tetragonal germania, arsenic-fluorine pair (As_Ge–F_O), net charge +1, electron spin 1/2, roughly Cs local symmetry by PBEsol on HSE06 geometries (remark: this charge is never the stable one) → total spin population on the As atoms 0.29 electrons, total spin population on the F atoms 0.06 electrons, total spin population on the Ge atoms 0.07 electrons, total spin population on the O atoms 0.57 electrons
zinc-blende gallium arsenide [F-43m, #216], gallium-nitrogen pair (Ga_As–N_As), q = -1, S = 1/2, approximately C1 symmetry by DD-PBE0 on HSE06 geometries → total spin population on the As atoms 0.40 electrons, total spin population on the Ga atoms 0.60 electrons, total spin population on the N atoms 0.00 electrons